DFT results

TASK gives SrLa2ZrO6 (space group R3, rhombohedral) a direction-averaged hole mass m_h (harmonic mean) of 2.140 m_0.